Simulation summary

InGaZnO4 in the amorphous state, O atom (of a hydroxyl; neighbours Zn at 1.96 Å (which has 4 O), Ga at 2.08 Å (5 O), Zn at 2.31 Å (5 O); H at 0.970 Å; 0.97 Å from the defect) at interstitial H (charge -1; as a hydroxyl; nearest metals Zn at 2.4 Å, Ga at 2.4 Å, Zn at 2.7 Å, In at 3.1 Å and In at 3.3 Å)
functional: DFT-r2SCAN
remark: not checked against measurements; a learned potential made the glass; metals trap two of the electrons, and in HSE06 such forms are almost never as stable as charge +1; includes a lasting rearrangement of the glass; without the cell's charged background, about 0.2 eV higher per unit of positive charge; with the core hole its sign may differ
O 1s BE shift (initial state only) vs. mean O BE of the defect-free film: 0.72 eV
initial-state chemical shift of the O 1s XPS binding energy from the same atom's defect-free value: 1.44 eV

Cu [Fm-3m], 1/2⟨110⟩ 60-degree dislocation, 1/2⟨110⟩(111) slip system, dislocation line along ⟨110⟩, dipole array with a core–core distance of 22 Å
functional: DFT-PBEsol
remark: not checked against measurements
minimum relative change in atomic Voronoi volume at the dislocation core, relative to bulk: -2.9 %
maximum change in atomic Voronoi volume relative to bulk at the dislocation core: 5.9 %
edge-component core width (25%–75% of the slip): 10.4 Å